First-principles data

| compound | symmetry | functional | ΔE (vs. R-3c phase) [meV per atom] |
|---|---|---|---|
| ilmenite-type NbLiO$_3$ | R-3 | LDA | 14.01 |